DFT results

PBE+U gives CsKMnF5 in C2/m a maximum atom-resolved spin moment of 3.840 Bohr magnetons.